{"compound": "bilayer of GaSe-type GaInS2 (S-In-Ga-S from the bottom) on GaSe-type GaInS2 (S-Ga-In-S from the bottom) sliding from AbbA BccB to AbbA CaaC stacking", "system": "sites lettered from the bottom, anions in capitals", "method": "r2SCAN+rVV10", "remark": "not checked against measurements", "lattice constant (fixed at the lone layer's) [Å]": 3.709, "magnitude of the electrostatic potential step across a lone GaSe-type GaInS2 layer on this lattice [V]": 0.405, "change in the electrostatic potential step (vacuum above minus below) [mV]": -4.9, "switchable 2D polarization (half the magnitude of the change in the vertical dipole per area) [pC/m]": 0.022, "interlayer binding energy [meV/Å²]": 15.19, "sliding barrier [meV per unit cell]": 14.37}
{"compound": "Ge(110) covered with hydrogen except at the reacting site", "system": "gain peak (mostly the Si-H stretch of SiH3 bonded to Si) in the infrared difference spectrum (after less before, reacting groups only, field normal to the surface, 20 cm-1 line width) of the step Si2H6(g) → Si2H5* + H* (at two bonded surface atoms (bare Ge and bare Ge)), 1.4 nm² cell", "method": "r2SCAN+rVV10", "remark": "not checked against measurements; the product may have lower forms", "infrared intensity gained (per cell, as that of one line of the same height) [km/mol]": 58}
{"compound": "Si(110) covered with hydrogen except at the reacting site", "system": "band of the antisymmetric B-Cl stretch of Cl bonded to B (one mode per cell) at the reacting site after the step BCl3(g) → BCl2* + Cl* (at two bonded surface atoms (bare Si and bare Si)), 1.3 nm² cell", "method": "GGA-PBEsol", "remark": "not checked against measurements; the product may have lower forms", "infrared intensity (per cell, field normal to the surface) [km/mol]": 0.5}
{"compound": "cubic NiSi₂", "space_group": "Fm-3m", "system": "fluorite-type structure, in shear on (001) along [110], other stresses relaxed", "method": "r²SCAN", "remark": "past the first instability in r2SCAN", "distance between the Si-Si neighbours that the load stretches most (at 31.5% shear strain) [Å]": 3.149, "distance between the Si-Si neighbours that the load stretches most (at 35% shear strain) [Å]": 3.220, "distance between the Si-Si neighbours that the load stretches most (at 38.5% shear strain) [Å]": 3.293, "distance between the Si-Si neighbours that the load stretches most (at 39.4% shear strain) [Å]": 3.282}
{"compound": "SiCl₂I(a) → SiCl₂(a) + I(a) on CoSi₂(110)-Co/Si", "method": "optB88-vdW//rev-vdW-DF2", "remark": "not checked against measurements", "reaction energy (each species adsorbed separately) [eV]": 0.01}
{"compound": "cubic BN", "system": "v_B-Si_B pair, in its lowest form at each charge", "method": "HSE", "remark": "not checked against measurements", "relaxation volume (charge -1, Fermi level at the valence band top) [Å³]": 8.1, "relaxation volume (charge -1, Fermi level at the conduction band bottom) [Å³]": 7.6, "slope of the formation energy with tensile biaxial strain in the (001) plane (charge -1, Fermi level at the valence band top, minimum over orientations) [meV/%]": -343, "slope of the formation energy with tensile biaxial strain in the (001) plane (charge -1, Fermi level at the valence band top, maximum over orientations) [meV/%]": -271, "slope of the formation energy with tensile strain under uniaxial stress along [110] (charge -1, Fermi level at the valence band top, minimum over orientations) [meV/%]": -197, "slope of the formation energy with tensile strain under uniaxial stress along [110] (charge -1, Fermi level at the valence band top, maximum over orientations) [meV/%]": -77}
{"compound": "oxygen vacancy in amorphous In–Ga–O (In:Ga = 1:1)", "system": "mean over 4 sites with 3 In + 1 Ga around the O site", "method": "HSE", "remark": "a learned potential made the glass; not checked against measurements", "lowest single-hop barrier (charge +2, the vacancy moves) [eV]": 0.71}
{"compound": "α-quartz SiO₂", "space_group": "P3₂21", "system": "Hf_Si-F_O pair, net spin 1 μB at charge 0 and 0 μB at charge -1, in a metastable form at charge 0", "method": "HSE", "remark": "one charge is never the lowest (negative U); it has rearranged away from the named sites", "transition level above valence band (0/-1) [eV]": 4.40, "transition level below conduction band (0/-1) [eV]": 3.42}
{"compound": "rock salt PbSe", "space_group": "Fm-3m", "system": "Agᵢ defect, with the pure elements as reservoirs", "method": "HSE", "remark": "a lower state may be missing; not checked against measurements", "formation energy with Fermi level in mid gap [eV]": 1.03, "most stable charge with Fermi level in mid gap [e]": 1, "formation energy with Fermi level at valence band top (charge +1) [eV]": 0.67}
{"compound": "nitrogen-decorated oxygen vacancy close to the a-Al₂O₃/bixbyite-In₂O₃(001) interface", "system": "2.4 Å into the bixbyite In2O3 from interface 1", "method": "r²SCAN", "remark": "one site in one model; the defect moves or rebonds away from this site; includes a wider rearrangement of the stack; an unsure charge correction; not checked against measurements", "binding energy (positive if bound) relative to a free N atom (Fermi level at mid-gap of bixbyite In2O3) [eV]": 2.12}
{"compound": "gas-phase ion-pair formation e⁻ + Hf(OMe)4(py) → Hf(OMe)4⁻ + pyridine⁺ + e⁻", "system": "py: pyridine", "method": "ωB97M-V//ωB97X-D3(BJ)", "remark": "not checked against measurements", "thermochemical threshold energy at 0 K [eV]": 10.57}
{"compound": "cubic AlPt", "space_group": "P2₁3", "system": "substrate-free layer, 4.88 nm thick, parallel to the (100) plane, 40 atomic layers, both faces Al/Pt-terminated and cut 0.92 Å above the next Al/Pt layer", "method": "RPBE on rescaled r2SCAN geometries", "density of states at the Fermi level [states/(eV atom)]": 0.156}
{"compound": "HCHO(ads) → CH₂(ads) + O(ads) on the Rh(100) surface", "method": "harmonic transition-state theory on r2SCAN+rVV10//rev-vdW-DF2", "remark": "the same calculation in rev-vdW-DF2 missed its lab check on barriers", "log10 of the forward rate constant in s⁻¹ (200 °C)": 2.1, "log10 of the forward rate constant in s⁻¹ (300 °C)": 4.1, "log10 of the forward rate constant in s⁻¹ (400 °C)": 5.5, "log10 of the backward rate constant in s⁻¹ (300 °C, per site at unit coverages)": 1.3, "log10 of the reaction probability per collision from the gas (300 °C)": 0.0}
{"compound": "amorphous In-Zn oxide (In:Zn = 2:1)", "system": "Zn atom (bonded to 5 O; 3.45 Å from the defect) at interstitial H (charge -1; as a hydroxyl; nearest metals In at 2.4 Å, In at 2.5 Å, In at 2.6 Å, Zn at 2.6 Å and In at 2.9 Å)", "method": "r²SCAN", "remark": "not checked against measurements; a learned potential made the glass; the structure isn't a minimum in HSE06; it may ionize in a larger cell; metals trap two of the electrons, and in HSE06 such forms are almost never as stable as charge +1; includes a lasting rearrangement of the glass; without the cell's charged background, about 0.2 eV higher per unit of positive charge; with the core hole its sign may differ", "initial-state Zn 1s binding-energy shift (relative to its element's mean in the defect-free film) [eV]": -0.50, "initial-state Zn 1s binding-energy shift (relative to the same atom without the defect) [eV]": 0.13}
{"compound": "adsorbate-free Pd(111)", "system": "Si atom (in C3H9Si; bonded to 3 C, and to Pd of the surface) of reacted SiHMe3 (split into C3H9Si (on Pd) and H (on Pd)), coverage 0.95 per nm²", "method": "r2SCAN+rVV10", "remark": "other products may be lower", "bond length Si-C [Å]": 1.88, "bond length Si-Pd (to the surface) [Å]": 2.31, "height above the adsorbate-free surface's top heavy atom [Å]": 2.4}
{"compound": "first intermediate species in the splitting of the Si–O linkage of Si(OH)₃–OSiH₃ (a molecular cluster model of SiO₂) by H₃PO₄ attack in water", "system": "1 further explicit water, etchant at 1 mol/L, associative path; at this point: adduct", "method": "ωB97M-V/SMD//B3LYP-D4", "Si-O Wiberg bond order (bond to the leaving group)": 0.61, "intrinsic atomic orbital charge on the central Si [e]": 1.88, "intrinsic atomic orbital charge on the leaving O [e]": -1.04}